Calculations on Fe3CoPt3 [Cm, No. 8] with PBEsol yield a formation energy of -0.1 eV atom⁻¹.

Calculations on KBiTe2 [R-3m] with PBE yield a formation energy of -0.6 eV atom⁻¹.

Calculations on Al8P7As [Cm, No. 8] with rSCAN (remark: doubtful: it includes the strain energy of another functional's geometry) yield a formation energy of -0.4 eV atom⁻¹.

With r2SCAN, we obtain for SrBaZr2O6 [P4/mmm, No. 123] a formation energy of -3.6 eV atom⁻¹.

With PET-OMat-S (machine-learned potential), we obtain for TiSiCSn [Pmm2, No. 25] a formation energy of 0.4 eV atom⁻¹.

With PET-OMat-S (machine-learned potential), we obtain for Sc2YGa2N5 [R3m, No. 160] a formation energy of -1.1 eV atom⁻¹.

Calculations on Mg3Cd3P4 [P-42m, No. 111] with LDA (remark: doubtful: it includes the strain energy of another functional's geometry) yield a formation energy of -0.2 eV atom⁻¹.

With MACE-MPA-0 (machine-learned potential), we obtain for TiPt4Al [F-43m, No. 216] a formation energy of -0.4 eV atom⁻¹.

Measurements on ZnTiO3 (R-3) find a formation enthalpy of -309.1 kcal/mol (298 K). Calculations on ZnTiO3 [C2/m, No. 12] with LAK (remark: doubtful: it includes the strain energy of another functional's geometry) yield a formation energy of -2.7 eV atom⁻¹.

Calculations on VMoSe3Te [P3m1, No. 156] with r2SCAN (remark: doubtful: it includes the strain energy of another functional's geometry) yield a formation energy of -0.7 eV atom⁻¹.

Calculations on PtNi3CuAl3 [P4mm] with PET-OMat-S (machine-learned potential) yield a formation energy of -0.6 eV atom⁻¹.

With r2SCAN, we obtain for Heusler TiRu2Al [Fm-3m] a formation energy of -0.8 eV atom⁻¹.